First-principles data

r2SCAN+SOC run on TiCuSb (I4/mmm), neutral Ti vacancy, 30-atom cell, from the pure elements (remark: doubtful: it includes the strain energy of another functional's geometry) finished: formation energy = 0.45 eV
HSE06 run on CoCl₃ (cobaltic chloride) (#148) finished: calculated band gap E_g = 3.38 eV
PBEsol run on LaYPdCu (#216) (remark: without LO-TO splitting) finished: highest optical phonon frequency at Γ = 131 cm-1
HSE06 run on MnSnSb2O8 (Cmmm), (010) surface, 10.2 Å film (remark: not the ground state; doubtful) finished: E_vac − E_CBM = 5.82 eV
HISS run on α″-Fe₈N, (101) facet, 16.5 Å thick finished: calculated band gap E_g = 0.00 eV
SevenNet-l3i5 (machine-learned potential) run on Ba₄Mg₄AsP₃O₂ (#38) finished: mean atomic volume = 23.5 Å^3/atom
HISS run on Sr₃LaTaAl₃O₁₂ (#38), neutral vacant Al site (site 2 of 2), 40-atom host supercell finished: D(E) averaged from about 0.4 eV below to about 0.4 eV above E_F = 0.363 states/eV per atom
MACE-MPA-0 (machine-learned potential) run on UPAs (P4/nmm), (100) surface, 9.5 Å film finished: specific surface energy = 1.43 J/m²
LDA run on Rh₂NiAl (#225) finished: D(E) averaged from about 0.2 eV below to about 0.2 eV above E_F = 1.332 states/eV per atom, average Fermi velocity = 2.027 10⁵ m/s, electron spin polarization in an energy window around E_F = -32.18 %, highest spin magnetic moment among all atomic sites = 0.684 μ_B
GAM run on SrCoAsO₆ (#149) finished: net magnetic moment μ = 0.22 μ_B/atom
PBEsol run on TlCdCrCl6 (P312), (11-20) surface, 9.7 Å film finished: VBM depth below vacuum = 6.33 eV
r²SCAN run on CuGa₅O₈ (#216), neutral interstitial H atom, 28-atom host supercell finished: D(E) averaged from about 0.4 eV below to about 0.4 eV above E_F = 0.050 states/eV per atom, cell spin magnetic moment = 0.000 μ_B, highest spin magnetic moment among all atomic sites = 0.000 μ_B